Calculated properties

DFT (r2SCAN) predicts that RuAl (ruthenium monoaluminide) (space group Pm-3m) (under uniaxial tension along [110], all other stress components relaxed) (remark: run without spin, though a magnetic state lies lower at the highest stress) has a separation of the ruthenium–aluminum neighbours most extended by the load at 12.5% applied tensile strain of 2.777 Å and a separation of the ruthenium–aluminum neighbours most extended by the load at 15% applied tensile strain of 2.821 Å.